Calculated properties

vacuum-separated ZrO2 (100) slab containing 6 cation planes and constructed from the nonpolar orthorhombic structure (space group Pbcn), Miller indices referred to a 5.0 × 5.6 × 5.2 Å cell, 1 HF adsorbed per 29 Å² surface cell on each side; r²SCAN+rVV10 (remark: not checked against measurements; the Pbcn crystal isn't quite a minimum); modulus of the in-plane polar displacement uIP (cations relative to anions, slab centre) 0.171 angstrom; out-of-plane polar displacement of cations relative to anions at the film centre (magnitude) 0.000 angstrom